PBEsol predicts that a B_N center in Hf3Zn3N (space group No. 227) (1/4 substitution) has a substitutional energy of 2.9 eV. HSE06 predicts that a Ge_Sb center in BaSb2B2O7 (space group No. 155) (1/8 substitution) has a substitutional energy of 0.5 eV. HSE06 predicts that a Sn_Bi center in LaCu2BiO2Te2 (space group No. 99) (1/4 substitution) (remark: doubtful: it includes the strain energy of another functional's geometry) has a substitutional energy of 0.0 eV. MACE-MPA-0 (machine-learned potential) gives an Ir_Fe center in B20 iron monosilicide (1/16 substitution) a substitutional energy of 0.0 eV. PET-OMat-S (machine-learned potential) predicts that Ag substituting for Mg in Li2CaMgCl6 (space group R3) (1 in 4) has a substitutional energy of 4.2 eV. HSE06 predicts that a Ti_Nb center (site 3 of 6) in Nb3S5 (space group No. 1) (1/12 substitution) has a substitutional energy of -0.1 eV. optB88-vdW gives a W_Ge center in germanium disulfide (space group No. 137) (1/8 substitution) (remark: doubtful: it includes the strain energy of another functional's geometry) a substitutional energy of 0.3 eV. r2SCAN gives a Si_O center (3-fold site) in orthorhombic calcium zirconate (1/24 substitution) a substitutional energy of 11.2 eV. r2SCAN+rVV10 gives Li substituting for K in KNaNb2O6 (space group Pm) (1 in 4) a substitutional energy of 0.5 eV. r2SCAN gives an Au_Ir center in Hf3Ir2CuAl3 (space group No. 157) (1/6 substitution) a substitutional energy of 1.1 eV. r2SCAN+D4 gives a Cd_Al center in InGa2AlP4 (space group No. 82) (1/4 substitution) a substitutional energy of 2.0 eV. r2SCAN predicts that a Cl_S center (site 6 of 7) in MgCd2Zn4S7 (space group No. 8) (1/14 substitution) has a substitutional energy of 1.3 eV. HSE06 predicts that a N_O center (next to 2 Bi and 2 In) in In2BiO5 (space group No. 15) (1/20 substitution) has a substitutional energy of 3.1 eV. LDA predicts that a Ti_Sc center in ScZr3O (space group No. 221) (1/8 substitution) (remark: doubtful: it includes the strain energy of another functional's geometry) has a substitutional energy of 0.1 eV. PBEsol predicts that a Ga_Si center in wadsleyite (magnesium orthosilicate) (space group No. 74) (1/4 substitution) has a substitutional energy of 5.0 eV. r2SCAN predicts that a Se_P center in In5P2AsSb2 (space group No. 8) (1/6 substitution) (remark: doubtful) has a substitutional energy of 0.0 eV. LDA gives a S_Se center (site 1 of 2) in Nb2MoSe2Te4 (space group No. 156) (1/8 substitution) (remark: doubtful: it includes the strain energy of another functional's geometry) a substitutional energy of -0.3 eV. PBEsol+D3(BJ) gives a Ga_Sb center in tetradymite-type Sb2SeTe2 (1/14 substitution) (remark: doubtful: it includes the strain energy of another functional's geometry) a substitutional energy of -0.1 eV. PET-OMat-S (machine-learned potential) predicts that a Na_Zn center in ilmenite-type zinc metasilicate (1/8 substitution) has a substitutional energy of 0.2 eV. r2SCAN+SOC predicts that a Cu_Hg center in HgZnSe2 (space group No. 122) (1/10 substitution) has a substitutional energy of 0.6 eV. HSE06 predicts that a Zn_Ta center in fergusonite lutetium tantalate (space group No. 15) (1/4 substitution) (remark: doubtful: it includes the strain energy of another functional's geometry) has a substitutional energy of 11.9 eV. r2SCAN-L gives a Zr_La center in La2RuNi3 (space group No. 166) (1/8 substitution) (remark: doubtful: it includes the strain energy of another functional's geometry) a substitutional energy of 0.0 eV. SCAN+rVV10 gives Hf substituting for Sc in Sc2In2AlN5 (space group R-3m) (1 in 8) (remark: doubtful: it includes the strain energy of another functional's geometry) a substitutional energy of 1.0 eV. r2SCAN+SOC gives a Hf_Ta center in tantalum phosphide (space group No. 109) (1/18 substitution) a substitutional energy of -0.4 eV. SevenNet-l3i5 (machine-learned potential) gives an Al_Mg center (11-fold site) in Mg4Ag2Cu (space group No. 166) (1/16 substitution) a substitutional energy of 0.0 eV. PET-OMat-S (machine-learned potential) gives Au substituting for Rh (next to 4 Rh, 8 Ti and 2 V) in Ti6VRh5 (space group C2/m) (1 in 15) a substitutional energy of 1.3 eV. LDA predicts that a Sb_Ge center in FeB-type zirconium monogermanide (1/16 substitution) (remark: doubtful: it includes the strain energy of another functional's geometry) has a substitutional energy of 1.1 eV. BEEF-vdW gives a W_Hf center in HfZrCTe (space group No. 164) (1/8 substitution) (remark: doubtful: it includes the strain energy of another functional's geometry) a substitutional energy of 2.6 eV. r2SCAN+rVV10 predicts that a Ge_Zn center in wurtzite zinc telluride (1/18 substitution) has a substitutional energy of 2.0 eV. LDA gives a Cd_Bi center in Ca2Bi2Se5 (space group No. 164) (1/8 substitution) (remark: doubtful: it includes the strain energy of another functional's geometry) a substitutional energy of 0.7 eV. HSE06 predicts that a P_C center in thallium tetracyanoborate (space group No. 15) (1/16 substitution) has a substitutional energy of 1.9 eV. PET-MAD-S 1.6 (machine-learned potential) predicts that a Si_Ga center (next to 2 Ga, 6 Zn and 4 Zr) in Zr2Zn3Ga3 (space group No. 47) (1/12 substitution) has a substitutional energy of 0.1 eV.